DFT results

r2SCAN predicts that a Fe_i center in sapphire (aluminium oxide) (total magnetic moment 1 μB for q = -1 and 2 μB for q = -2) (remark: one charge is never the lowest (negative U); the spin is unsure; a lower electronic state was found; one vibration describes it poorly; such values missed their lab check) has a Huang Rhys factor (charge -1, from the geometry of charge -2) of 38, an effective phonon energy (charge -1, along the -1/-2 configuration coordinate) of 42 meV and an effective phonon energy (charge -2, along the -1/-2 configuration coordinate) of 43 meV. HSE06 gives Si substituting for C close to the interface between Al2O3 and 4H-SiC(0001) (d = 0.5 Å into 4H-SiC at interface 2 (C face (000-1) facing Al2O3), bonds to 1 O + 3 Si) (remark: one site in one model) a net spin moment (charge state +1) of 1 μB, a length of the Si atom's shortest bond, to O (charge state +1) of 1.622 Å, an intrinsic atomic orbital (IAO) charge of the Si atom (charge state +1) of 0.52 e and a largest Hirshfeld spin of one atom, on Si (charge state +1) of 0.21 μB.